| crystal | space group | case | theory | remark | defect formation enthalpy ΔHf [eV] |
|---|---|---|---|---|---|
| MgVI₄ | - | neutral I monovacancy (v_{I}) (next to 2 Mg and 1 V) in a sheet, 36-atom cell, chemical potentials of the pure elements | r2SCAN+D3(BJ) | doubtful: it includes the strain energy of another functional's geometry | 3.66 |
| LaIrRhSb2 | P4/nmm | neutral Sb vacancy (4-fold site), 30-atom cell, from the pure elements | SG4 | doubtful: it includes the strain energy of another functional's geometry | 2.99 |